Task: estimate the r2SCAN result for the (11-20) surface of In2Ga2AsSb3 (P3m1) (4.4 Å film).
Answer: surface energy per unit area 0.33 J/m²

Task: estimate the PBEsol result for the (101) surface plane of tetragonal Au3 Ca2 Sr1 (P4/mmm) (film 6.9 angstroms in thickness).
Answer: surface energy per unit area 0.83 J/m²

Task: estimate the PBEsol result for the (112̄0) surface plane of trigonal C2 Ga2 Mo3 Ti1 (P3m1) (film 4.5 angstroms in thickness).
Answer: surface energy per unit area 2.61 J/m²

Task: estimate the HSE06 result for the (001) surface plane of monoclinic Ir1 O4 Sc1 (P2₁/c) (film 3.5 angstroms in thickness) (remark: doubtful: it includes the strain energy of another functional's geometry).
Answer: surface energy per unit area 0.84 J/m²

Task: estimate the HSE06 result for the (112̄0) surface plane of trigonal Sb2 Se1 Y3 (P3̄m1) (film 6.4 angstroms in thickness) (remark: doubtful: it includes the strain energy of another functional's geometry).
Answer: surface energy per unit area 1.08 J/m²

Task: estimate the r2SCAN result for the (001) surface plane of monoclinic Ag1 Ca1 Sr1 (C2/m) (film 7.2 angstroms in thickness).
Answer: surface energy per unit area 0.56 J/m²

Q: What does HISS give for the (010) surface plane of monoclinic Cd5 O6 Zn1 (C2/m) (film 9.8 angstroms in thickness)?
A: The surface energy per unit area is 1.34 J/m².

Task: estimate the HSE06 result for the (010) surface plane of orthorhombic Au1 La5 Sn2 (Pbam) (film 12.8 angstroms in thickness) (remark: doubtful: it includes the strain energy of another functional's geometry).
Answer: surface energy per unit area 0.90 J/m²

Task: estimate the HSE06 result for the (100) surface of Sc6RuCo (I4/mmm) (11.1 Å film) (remark: doubtful: it includes the strain energy of another functional's geometry).
Answer: surface energy per unit area 1.43 J/m²

Q: What does PBEsol give for the (010) surface plane of monoclinic Li2 O4 Pb1 Rb2 (C2/m) (film 3.4 angstroms in thickness)?
A: The surface energy per unit area is 0.63 J/m².

Q: What does PBEsol give for the (100) surface plane of orthorhombic Be1 Ge1 N2 (Pna2₁) (film 12.9 angstroms in thickness)?
A: The surface energy per unit area is 2.14 J/m².

Q: What does HSE06 give for the (100) surface plane of monoclinic Cd1 Pb5 S6 (C2/m) (film 10.1 angstroms in thickness)?
A: The surface energy per unit area is 0.38 J/m².

Task: estimate the HSE06 result for the (010) surface plane of orthorhombic Hf2 O8 Ti1 W1 (Imm2) (film 10.1 angstroms in thickness) (remark: doubtful: it includes the strain energy of another functional's geometry).
Answer: surface energy per unit area 0.78 J/m²

Q: What does PBEsol+SOC give for the (110) surface plane of orthorhombic PuSb₂ (plutonium diantimonide) (Cmce) (film 8.6 angstroms in thickness)?
A: The surface energy per unit area is 0.71 J/m².

Q: What does PET-OMAD-S (machine-learned potential) give for the (001) surface plane of orthorhombic Ti1 V5 W6 (Immm) (film 6.5 angstroms in thickness)?
A: The surface energy per unit area is 3.14 J/m².

Task: estimate the r2SCAN result for the (101) surface of Sr4Mg5La (P4/mmm) (12.0 Å film).
Answer: surface energy per unit area 0.69 J/m²

Task: estimate the rVV10 result for the (110) surface plane of orthorhombic Co2 Nb1 Sb2 Sc1 (Pmn2₁) (film 11.3 angstroms in thickness) (remark: doubtful: it includes the strain energy of another functional's geometry).
Answer: surface energy per unit area 2.00 J/m²

Task: estimate the SevenNet-l3i5 (machine-learned potential) result for the (001) surface plane of monoclinic Bi1 O6 Pb2 Ru1 (P2₁/c) (film 16.6 angstroms in thickness) (remark: not the ground state).
Answer: surface energy per unit area 0.46 J/m²

Task: estimate the SG4 result for the (100) surface plane of tetragonal Ca2 P1 Sb2 Sc2 (I4/mmm) (film 9.7 angstroms in thickness) (remark: doubtful: it includes the strain energy of another functional's geometry).
Answer: surface energy per unit area 0.68 J/m²

Task: estimate the MACE-MPA-0 (machine-learned potential) result for the (110) surface plane of cubic V1 W3 (Fm3̄m) (film 8.8 angstroms in thickness).
Answer: surface energy per unit area 3.24 J/m²

Task: estimate the SevenNet-0 (machine-learned potential) result for the (010) surface plane of orthorhombic Fe₂C (diiron carbide) (Pbcm) (film 4.9 angstroms in thickness).
Answer: surface energy per unit area 3.16 J/m²

Task: estimate the PBEsol result for the (001) surface plane of orthorhombic In1 Mg5 Pt6 (Immm) (film 18.8 angstroms in thickness).
Answer: surface energy per unit area 1.66 J/m²

Q: What does HSE06 give for the (110) surface of Ga7Al3 (C2/m) (7.7 Å film) (remark: doubtful: it includes the strain energy of another functional's geometry)?
A: The surface energy per unit area is 0.56 J/m².

Task: estimate the LDA result for the (100) surface plane of orthorhombic Cd2 S2 Te1 Zn1 (Imm2) (film 8.3 angstroms in thickness) (remark: doubtful: it includes the strain energy of another functional's geometry).
Answer: surface energy per unit area 0.47 J/m²

Q: What does HSE06 give for the (110) surface of Nb3Ru4Al (P4/mmm) (4.3 Å film) (remark: doubtful: it includes the strain energy of another functional's geometry)?
A: The surface energy per unit area is 2.34 J/m².

Q: What does optB88-vdW give for the (112̄0) surface plane of trigonal C1 N2 Nb1 Ta2 (P3m1) (film 4.4 angstroms in thickness) (remark: doubtful: it includes the strain energy of another functional's geometry)?
A: The surface energy per unit area is 3.31 J/m².

Q: What does PBEsol give for the (101) surface plane of tetragonal In1 Ru4 Sc5 (P4/mmm) (film 9.4 angstroms in thickness)?
A: The surface energy per unit area is 2.17 J/m².

Task: estimate the HSE06 result for the (110) surface plane of tetragonal Pb2 S3 Se1 Sn2 (P4mm) (film 14.7 angstroms in thickness).
Answer: surface energy per unit area 0.13 J/m²

Q: What does HSE06 give for the (010) surface plane of orthorhombic Bi1 O8 Sb1 Y2 (Cmmm) (film 10.8 angstroms in thickness)?
A: The surface energy per unit area is 0.68 J/m².

Q: What does HSE06 give for the (100) surface plane of orthorhombic Hf2 Ir1 O8 W1 (Cmm2) (film 10.2 angstroms in thickness) (remark: doubtful: it includes the strain energy of another functional's geometry)?
A: The surface energy per unit area is 1.86 J/m².

Q: What does LDA give for the (110) surface plane of orthorhombic C1 N1 Y4 (Imma) (film 7.5 angstroms in thickness) (remark: doubtful: it includes the strain energy of another functional's geometry)?
A: The surface energy per unit area is 1.21 J/m².

Q: What does PBEsol give for the (112̄0) surface plane of hexagonal Bi1 Cu1 Sr1 (P6₃/mmc) (film 6.9 angstroms in thickness)?
A: The surface energy per unit area is 0.82 J/m².